DFT results

crystal  space group  method  shortest Fe–Fe distance [Å]  minimum iron–aluminum bond distance d_min [Å]  shortest Al–Al distance [Å]  minimum yttrium–aluminum bond distance d_min [Å]  minimum yttrium–iron bond distance d_min [Å]
YFeAl  Amm2  r2SCAN  2.50  2.62  2.70  3.09  3.10